With PBE+U, we obtain for TiCrO3 (titanium chromium oxide) [R32, No. 155] (remark: doubtful) a net magnetic moment μ of 0.4 μB per atom.
With DFT-r2SCAN, we obtain for Ce2SnS5 (cerium tin sulfide) [Pbam, No. 55] a net magnetic moment μ of 0.2 μB per atom.
Calculations on corundum V2O3 [R-3c] (+2.4% uniaxial strain along [0001]) with r²SCAN+rVV10 yield a net magnetic moment μ of 0.5 μB per atom.
Calculations on VPtTe4 (vanadium platinum telluride) [P2/m, No. 10] with DFT-PBE yield a net magnetic moment μ of 0.3 μB per atom.
In the lab, MnRhNiSn (L2_1 Heusler, Fm-3m) at ambient pressure shows a saturation moment per atom of 1.01 μB. Calculations on MnRhNiSn intermetallic [F-43m, No. 216] (under an applied pressure of 20 GPa) with DFT-PBEsol yield a net magnetic moment μ of 1.0 μB per atom.
With DFT-PBE, we obtain for Pt4Co2Ge3 [Amm2] (+1% biaxial strain in the (001) plane, other dimensions held) a net magnetic moment μ of 0.2 μB per atom.
With PBE+U, we obtain for Cd1 O10 P2 V2 [Fdd2, No. 43] a net magnetic moment μ of 0.1 μB per atom.
With DFT-PBE, we obtain for Fe4Co intermetallic [Fmmm, No. 69] (uniaxial [010] strain of +2%, laterally clamped) a net magnetic moment μ of 2.3 μB per atom.
With rev-vdW-DF2, we obtain for hexagonal FeTe [P63/mmc] a net magnetic moment μ of 0.8 μB per atom.
Calculations on EuCaGe (europium calcium germanide) [Pnma, No. 62] with PBE+U yield a net magnetic moment μ of 0.0 μB per atom.
Calculations on Co2PtAl intermetallic [Pmmm, No. 47] (biaxially strained by +1.6% in the (100) plane, cell otherwise fixed) with DFT-PBE yield a net magnetic moment μ of 0.7 μB per atom.
Calculations on Fe7Ni intermetallic [Im-3m, No. 229] (-1.6% equibiaxial strain in (111)) with DFT-PBE yield a net magnetic moment μ of 2.2 μB per atom.
Calculations on MnRh2O4 [Fd-3m] (+6.75% shear strain between [001] and [110]) with PBE0 yield a net magnetic moment μ of 0.0 μB per atom.
Calculations on V2S3Te [P3m1] with DFT (LDA) yield a net magnetic moment μ of 0.2 μB per atom.
With DFT-PBE, we obtain for PtCu2Co2 [R3m] a net magnetic moment μ of 0.7 μB per atom.
With DFT-PBEsol, we obtain for Co3Ge2 (cobalt germanide) [P-6m2, No. 187] (-0.75% [0001] uniaxial strain) a net magnetic moment μ of 0.4 μB per atom.
Calculations on Fe9CoPd2 intermetallic [P4/mmm, No. 123] with DFT-PBEsol yield a net magnetic moment μ of 2.2 μB per atom.
Calculations on MnTe [P63/mmc] (+1.5% biaxial strain in the (11-20) plane) with PBE+rVV10L yield a net magnetic moment μ of 0.0 μB per atom.
Calculations on S1 Te1 Ti1 [P-6m2, No. 187] with DFT-PBE yield a net magnetic moment μ of 0.0 μB per atom.
Calculations on AuVO2 [R-3m] (+0.75% uniaxial strain along [0001]) with PBE+D3(BJ) yield a net magnetic moment μ of 0.3 μB per atom.
Calculations on CsCeO2 (cesium cerium oxide) [P4/mmm, No. 123] with DFT (LDA) yield a net magnetic moment μ of 0.1 μB per atom.
With DFT-PBE, we obtain for CoZnO2 (cobalt zinc oxide) [P3m1, No. 156] (50% unlike-species pairs, P3m1 ordering) a net magnetic moment μ of 0.7 μB per atom.
In the lab, LaFeO3 (orthorhombic perovskite, Pnma) at ambient pressure shows a saturation moment per atom of 0.0088 μB (single crystal, in a saturating field, weak ferromagnetic moment of canted antiferromagnet, bulk). With SCAN, we obtain for LaFeO3 (lanthanum iron oxide) [R-3c, No. 167] (under an applied pressure of 3 GPa) a net magnetic moment μ of 0.8 μB per atom.
With rSCAN, we obtain for Mn3Co3GaGe (manganese cobalt gallium germanide) [P4mm, No. 99] (+2% [001] uniaxial strain) a net magnetic moment μ of 1.6 μB per atom.
With PBE+U, we obtain for CdMn2O4 (cadmium manganese oxide) [Fddd, No. 70] a net magnetic moment μ of 0.0 μB per atom.
With DFT-PBEsol, we obtain for LiFeZr2O6 [Amm2] (remark: not the ground state) a net magnetic moment μ of 0.5 μB per atom.
Calculations on Cr1 F2 O2 Sb1 [C2/c, No. 15] with DFT-r2SCAN yield a net magnetic moment μ of 0.0 μB per atom.
With DFT-PBEsol, we obtain for Ir3Co5 intermetallic [Fmm2, No. 42] (-3.6% equibiaxial strain in (100)) (remark: doubtful) a net magnetic moment μ of 0.9 μB per atom.
Calculations on rock salt MnO with DFT-r2SCAN (remark: not the ground state) yield a net magnetic moment μ of 2.5 μB per atom.
Calculations on KBiRu2O6 [Imm2] (-4.5% uniaxial strain along [001], other dimensions held) with vdW-DF-C09 yield a net magnetic moment μ of 0.3 μB per atom.
With DFT-PBE, we obtain for HfCr3N4 (hafnium chromium nitride) [Pm-3m, No. 221] (remark: not the ground state) a net magnetic moment μ of 1.0 μB per atom.
Calculations on FeSe (iron selenide) [Cmme, No. 67] (+1.5% [010] uniaxial strain) with r²SCAN+rVV10 yield a net magnetic moment μ of 0.0 μB per atom.